{"formula": "Mg4La3Si4", "sg": "No. 71", "xc": "r2SCAN", "net magnetic moment [μB/atom]": 0.1}
{"formula": "CrNi24Sr23O72", "sg": "No. 1", "xc": "r²SCAN+U", "formation energy [eV/atom]": -1.8}